Simulation summary

Ag2AuTe2 in C2/m by r2SCAN+rVV10 → g(E_F) 0.30 per eV per atom
CaPbSn2Cl8 in P-1 by r2SCAN+rVV10 → principal component of the electric field gradient at the calcium site -1.18 ×10²¹ V/m², calcium electric field gradient (EFG) asymmetry parameter 0.92, size of the Ca NMR quadrupolar coupling C_Q 1.17 MHz, highest nuclear quadrupole resonance frequency of calcium 0.228 MHz, principal component of the electric field gradient at the lead site 10.6 ×10²¹ V/m², lead electric field gradient (EFG) asymmetry parameter 0.44
EuV2Al20 in Fd-3m by r2SCAN → stiffness coefficient c11 180 GPa, stiffness coefficient c12 56.4 GPa, stiffness coefficient c44 74.0 GPa
CeGa in Cmcm by r2SCAN → imaginary part of the interband dielectric function at 3 eV 9.0, imaginary part of the interband dielectric function at 5 eV 9.7
C13H11F6N4P in P2_1/m by r2SCAN+rVV10 → principal component of the electric field gradient at the phosphorus site -0.31 ×10²¹ V/m², phosphorus electric field gradient (EFG) asymmetry parameter 0.06
Hf9In2Ga in P4/mmm by r2SCAN → calculated E_gap 0.00 eV
Pt2ZrGa in Fm-3m by r2SCAN → per-atom electron population of the occupied Ga(4p) states 2.4, occupied Ga 4p band center relative to the Fermi level -4.14 eV
Na2Lu3(TeO3)4I3 in P2/c by r2SCAN → VB1–VB2 splitting 0.00 eV
Tl4AtBr3 in Cmmm by r2SCAN shifted to the HSE06 gap + SOC → index of refraction along a at a wavelength of 589 nm 2.77, refractive index along the b axis at 589 nm 2.77, real part of the refractive index for E ∥ c at 589 nm 2.81
ordered Sr0.375Ca0.625Te in R-3m by r2SCAN + SOC → Δ_SO 0.87 eV, energy separation of the spin-split valence bands 0.00 meV, spin-splitting parameter α of the valence band 0.00 eV Å, conduction-band spin splitting Δ_c 0.00 meV, conduction-band spin-splitting coefficient α 0.00 eV Å
Y5Al in Cmmm by r2SCAN → g(E_F) 1.06 per eV per atom
CuGa2 in Fm-3m by r2SCAN → ε_1 at 633 nm -0.09, optical dielectric constant (imaginary part, 633 nm) 17